Formula & Space group & Functional & Bulk elastic modulus [GPa] & measured \\
\hline
clinopyroxene MgGeO3 & C2/c & DFT-r2SCAN & 128 & bulk modulus = 127 GPa (high-clinoenstatite, powder, 298 K, Birch-Murnaghan fit with K' fixed at 4, high-pressure XRD) \\